1. rock-salt BaS (Fm-3m): PBE lattice constant a 6.445 Å, density 4.202 g/cm³, mean distance to the nearest neighbour 3.223 Å, mean distance from Ba to its 6 nearest neighbours 3.223 Å [measured: a = 6.363 Å (cubic), density = 4.25 g/cm³]